Task: estimate the r²SCAN+SOC result for the (1 1 0) facet of CuWTa2 (P4/mmm) (6.9 Å thick).
Answer: D(E) averaged from about 0.2 eV below to about 0.2 eV above EF 0.816 states/eV per atom

Q: What does PET-OMat-S (machine-learned potential) give for a neutral sulfur vacancy defect (next to 3 Mg and 1 Zn) in ZnCd2MgS4 (R3m) (32-atom cell, chemical potentials of the pure elements)?
A: The E_form is 3.97 eV.

Task: estimate the r²SCAN+D3(BJ) result for Ga2In2SSe3 (Pm).
Answer: a-axis length 6.668 Å, b 3.839 Å and c-axis lattice parameter 16.37 Å

Q: What does DFT (PBEsol) give for a neutral yttrium vacancy defect (6-fold site) in Y2MgS4 (Cmc21) (28-site supercell)?
A: The average displacement of first-nearest-neighbor atoms away from the defect site is 0.007 Å and the maximum host-atom displacement is 0.163 Å.